Ti2TaMo2 (R-3m), (0001) surface, 13.9 Å film | DFT (r2SCAN) | γ_surf: 2.5 J m-2
(10-10)-oriented hexagonal CoPt2 surface (P-62m, hexagonal), film thickness 6.3 Å | DFT (r2SCAN) | γ_surf: 1.8 J m-2
(11-20)-oriented rhombohedral ScHf2Zr4 surface (R-3m, rhombohedral), film thickness 6.4 Å | hybrid DFT (HSE06) (remark: doubtful: it includes the strain energy of another functional's geometry) | γ_surf: 1.7 J m-2
(10-10)-oriented hexagonal CoNiAs surface (P-62m, hexagonal), film thickness 10.4 Å | DFT (PBEsol) | γ_surf: 1.7 J m-2